First-principles data

Task: estimate the r2SCAN+D3(BJ)-ATM result for an Ir-for-Ga substitution in IGZO (InGaZnO<sub>4</sub>) in R3m (1 out of 4) (remark: doubtful: differences from other cells or methods may come from unequal k-meshes, smearings or other settings).
Answer: max. atomic spin moment m<sub>s</sub> 1.111 Bohr magnetons

Task: estimate the DFT-r2SCAN result for S substituting for N in Ba6PdN in R-3 (1 in 4).
Answer: cell parameter a 7.629 Å, length of lattice vector c 21.96 Å, average of the 6 shortest interatomic distances from the doping site 3.164 Å and atomic volume change ΔΩ/Ω<sub>0</sub> 3.553 %

Task: estimate the DFT-PBEsol result for Sc<sub>5</sub>Ru<sub>4</sub>Ga(110) in P4/mmm (9.1 Å thick).
Answer: DOS near E<sub>F</sub> (about ±0.2 eV) 0.819 states/eV per atom

Task: estimate the r2SCAN+SOC result for neutral interstitial B in Rh<sub>3</sub>PtTe<sub>8</sub> in C2/m (36-atom cell, chemical potentials of the pure elements) (remark: doubtful: it includes the strain energy of another functional's geometry).
Answer: ΔE<sub>f</sub> 1.89 eV

Q: What does DFT-HSE06 give for neutral interstitial C in Nb<sub>5</sub>S<sub>2</sub> in P-1 (supercell size: 28 atoms, chemical potential limit: S-rich) (remark: doubtful: it includes the strain energy of another functional's geometry)?
A: The ΔE<sub>f</sub> is -0.73 eV.

Q: What does r2SCAN+D3(BJ) give for the (110) surface of Ca2Mg3Y in P4/mmm (5.4 Å film) (remark: doubtful)?
A: The DOS near E<sub>F</sub> (about ±0.2 eV) is 0.936 states/eV per atom.

Q: What does DFT-PBEsol give for the (11-20) surface of Ta2NbCN2 in P3m1 (7.4 Å film)?
A: The work function is 4.37 eV.

Q: What does DFT-r2SCAN give for In substituting for Ge (next to 4 Cu and 4 V) in ZrVCu2Ge4 in P4mm (1 in 16)?
A: The ΔE<sub>sub</sub> is 0.52 eV.

Task: estimate the DFT-PBEsol result for RuCo<sub>4</sub>Rh<sub>4</sub> in Cm.
Answer: calculated band-gap energy 0.00 eV

Task: estimate the DFT-PBEsol result for Ga<sub>2</sub>V<sub>2</sub>O<sub>7</sub>(010) in C2/m (8.5 Å thick).
Answer: max. atomic spin moment m<sub>s</sub> 0.756 Bohr magnetons

Q: What does DFT-PBEsol give for a Co-for-Cr substitution in CrWN<sub>2</sub> in Cm (1 out of 8)?
A: The cell parameter a is 4.925 Å, the b lattice parameter is 2.870 Å, the length of lattice vector c is 5.503 Å, the average of the 6 shortest interatomic distances from the doping site is 2.128 Å and the atomic volume change ΔΩ/Ω<sub>0</sub> is 0.072 %.

Task: estimate the MACE-MPA-0 (machine-learned potential) result for Mn<sub>4</sub>AuC<sub>2</sub>As(11-20) in P-6m2 (5.9 Å thick).
Answer: surface energy per unit area 1.54 J/m2

Q: What does DFT-PBEsol give for the (001) surface of CeSF in P4/nmm (13.8 Å film)?
A: The DOS near E<sub>F</sub> (about ±0.2 eV) is 2.241 states/eV per atom, the degree of spin polarisation around E<sub>F</sub> is 97.00 % and the max. atomic spin moment m<sub>s</sub> is 0.903 Bohr magnetons.

Q: What does DFT-PBEsol give for LaYSc<sub>2</sub>Cu<sub>4</sub>O<sub>8</sub> in C2/m (remark: doubtful: it relaxed to a cell whose proportions differ from the given one's by over 8%)?
A: The cell volume per atom is 14.5 Å³ per atom.

Q: What does r2SCAN+D3(BJ) give for a S-for-O substitution in Ca<sub>6</sub>Ge<sub>2</sub>O in P2<sub>1</sub>/c (1 out of 4)?
A: The ΔE<sub>sub</sub> is 2.42 eV.

Task: estimate the DFT-HSE06 result for EuSnF<sub>7</sub>(001) in P2<sub>1</sub> (8.1 Å thick) (remark: doubtful: it includes the strain energy of another functional's geometry).
Answer: surface energy per unit area 0.53 J/m2